DFT-PBEsol run on SnSc2La2Si (I4mm), (001) in-plane biaxial strain of +1%, no out-of-plane cell relaxation finished: ⟨d_NN⟩ = 3.030 Å, shortest Sn–neighbor distance in the first coordination shell = 3.060 Å, longest Sn bond length in the first coordination shell = 3.377 Å
DFT-PBE run on Pb2YTaS6 (C2/m), on the lattice of Pb2BiTaS6 finished: ⟨d_NN⟩ = 2.585 Å, average Y-site bond length (6 nearest neighbors) = 2.744 Å
DFT-PBE run on NbTaLi2O6 (R3), (0001) in-plane biaxial strain of +2.4%, no out-of-plane cell relaxation finished: ⟨d_NN⟩ = 1.985 Å, shortest Li–neighbor distance in the first coordination shell = 2.217 Å, longest Li bond length in the first coordination shell = 2.371 Å
PBE+D3(BJ) run on Ta2LiO5 (Pmmn), with the lattice vectors of LiV2O5 finished: ⟨d_NN⟩ = 1.897 Å, mean first-shell distance at the Ta site = 1.819 Å
DFT-PBE run on HFeSe2 (Pnnm), (001) in-plane biaxial strain of +2%, no out-of-plane cell relaxation finished: ⟨d_NN⟩ = 1.905 Å, shortest Fe–neighbor distance in the first coordination shell = 2.429 Å, longest Fe bond length in the first coordination shell = 2.493 Å
DFT-PBE run on Ga2InYO6 (R3), (10-10) in-plane biaxial strain of +3%, no out-of-plane cell relaxation finished: ⟨d_NN⟩ = 2.082 Å, shortest Ga–neighbor distance in the first coordination shell = 2.012 Å, longest Ga bond length in the first coordination shell = 2.225 Å
rVV10 run on GeCr2SiTe6 (R3), shear strain of +0.75% between the [1-100] and [11-20] directions finished: ⟨d_NN⟩ = 2.596 Å, shortest Ge–neighbor distance in the first coordination shell = 2.369 Å, longest Ge bond length in the first coordination shell = 2.657 Å
DFT (LDA) run on As, nanosheet, +1% equibiaxial in-plane strain finished: ⟨d_NN⟩ = 2.445 Å, geometric thickness (center to center of the outermost atoms) = 2.395 Å, shortest As–neighbor distance in the first coordination shell = 2.445 Å, longest As bond length in the first coordination shell = 2.506 Å
DFT-r2SCAN run on SnMoS2Se2, nanosheet finished: ⟨d_NN⟩ = 2.473 Å, geometric thickness (center to center of the outermost atoms) = 2.977 Å, lattice parameter a = 3.533 Å, cell parameter along the b axis = 6.642 Å, average Mo-site bond length (6 nearest neighbors) = 2.501 Å
DFT-r2SCAN run on ordered Sn2.25Ge0.75O4 (C222), with the lattice vectors of Sn9Pb3O16 finished: ⟨d_NN⟩ = 2.021 Å, average Ge-site bond length (6 nearest neighbors) = 1.987 Å
DFT-r2SCAN run on Sn2Co3PtSi2 (Pm), with the lattice vectors of PtCo3Ge2Si2 finished: ⟨d_NN⟩ = 2.280 Å, average Sn-site bond length (8 nearest neighbors) = 2.504 Å
DFT-PBEsol run on ordered Hf0.5Zr0.5Si (Pmm2), with the lattice vectors of HfTiSi2 finished: ⟨d_NN⟩ = 2.561 Å, mean first-shell distance at the Zr site = 2.825 Å
DFT-PBE run on Al2Pt2Co (Imm2), with the lattice vectors of CoNi2Al2 finished: ⟨d_NN⟩ = 2.362 Å, average Pt-site bond length (12 nearest neighbors) = 2.630 Å
DFT-PBE run on NiCu2O4 (Imma), (001) in-plane biaxial strain of -1.5%, no out-of-plane cell relaxation finished: ⟨d_NN⟩ = 1.914 Å, shortest O–neighbor distance in the first coordination shell = 1.903 Å, longest O bond length in the first coordination shell = 1.959 Å
DFT-PBEsol run on SrCaFeBiO6 (F-43m), on the lattice of BaCaFeBiO6 finished: ⟨d_NN⟩ = 2.115 Å, average Sr-site bond length (12 nearest neighbors) = 2.887 Å
DFT-PBEsol run on NdLaI4, sheet finished: ⟨d_NN⟩ = 3.315 Å, geometric thickness (center to center of the outermost atoms) = 3.726 Å, lattice parameter a = 3.869 Å, cell parameter along the b axis = 7.787 Å, average I-site bond length (9 nearest neighbors) = 3.613 Å